With harmonic transition-state theory on RPBE//rev-vdW-DF2, we obtain for the decomposition of surface-bound CH2C(O)CHCC to surface-bound CHC(O)CHCC and hydrogen adatom on Rh(100) a base-10 logarithm of the forward reaction rate constant in s⁻¹ at 200 °C of 6.6, a base-10 logarithm of the forward reaction rate constant in s⁻¹ at 300 °C of 7.8, a base-10 logarithm of the forward reaction rate constant in s⁻¹ at 400 °C of 8.7 and a base-10 logarithm of the per-site reverse rate constant in s⁻¹ at 300 °C and unit coverages of 10.5.